First-principles data

crystal, space group, case, observed, method, remark, result
ThHg2, "P6_3/mmc, no. 194", under biaxial strain of -1.2% in the (10-10) plane, -, DFT (PBEsol), -, DOS near EF (about ±0.2 eV) 0.607 states/eV per atom; E(ε) − E(0) 2.890 meV atom⁻¹; average in-plane stress (σxx + σyy)/2 (tensile > 0) -1.338 GPa
Al2NP, "R3m, no. 160", -, -, DFT (PBE), without LO-TO splitting, ω_max(Γ) 628 cm^-1
lithium fluoride, "Fm-3m, no. 225", -, band gap = 13.6 eV (direct), HSE06 hybrid DFT, -, calculated min. direct gap 11.08 eV
Al2PBi, "R3m, no. 160", using the Al2PSb cell parameters, -, RPBE, -, density of states at the Fermi level 0.029 states/eV per atom
SrVSb2, "I4/mmm, no. 139", under biaxial strain of +1% in the (110) plane, -, DFT (PBEsol), -, mean atomic volume 26.3 Å³/atom
PbB2SnO6, R-3, -, -, DFT (PBE), -, harmonic mean of the directional hole effective masses 1.931 m₀
Ge2SeTe, R-3m, -, -, DFT (PBEsol), -, mean atomic volume 24.4 Å³/atom
ordered MgSn0.5Ge0.5O2, "Cm, no. 8", uniaxial [100] strain of -2%, -, DFT-LDA, -, calculated bandgap energy 1.69 eV
YGaN2, R-3m, on the lattice of YInN2, -, DFT-LDA, -, calculated min. direct gap 1.225 eV
LaScB2O6, "R-3, no. 148", uniaxial [11-20] strain of -1.5%, -, PBE0, -, calculated min. direct gap 7.483 eV
carborundum, "P-6m2, no. 187", -, SiC (phase not stated): hole mass = 1 m_e (mean value), rev-vdW-DF2, doubtful, harmonic mean of the directional hole effective masses 0.726 m₀
yttrium monoaluminate, "Imma, no. 74", under biaxial strain of -2% in the (001) plane, -, HSE06@PBE, -, calculated min. direct gap 6.154 eV